a learned potential, on a structure that the potential relaxed and DFT didn't run on HfCo₃ (R-3m, rhombohedral) finished: V_MLIP (MLIP-relaxed geometry, not DFT-relaxed) = 12.90 Å3/atom, E_f (MLIP energy and geometry, not DFT-relaxed) = -0.191 eV per atom, ML-potential decomposition energy (negative if stable, structure relaxed by the potential and not by DFT) = 88 meV atom⁻¹